DFT results

crystal	case	method	remark	d_avg of the bonds involved in the stretching mode [angstrom]
hydrogen-terminated silicon (100)-(2×1) with one hydrogen atom at each end of every dimer	band of the Si-C stretch of CH2 bonded to C and Si (mixed with the skeletal bend at Si bonded to C, two Cl and Si; one mode per cell) at the reacting site after the step Si-H* + Si(nPr)Cl3 → Si-Si(nPr)Cl2* + HCl, lateral cell size 1.2 nm²	DFT-PBEsol	the product may have lower forms	1.867
alpha-cristobalite SiO2 (101) surface carrying 4.9 × 10¹⁴ single silanols/cm²	band of the O-H stretch of OH bonded to Si (2 modes per cell) at the reacting site before the step O-H* + GaMe3 → O-GaMe2* + CH4, lateral cell size 1.6 nm²	rev-vdW-DF2	-	0.976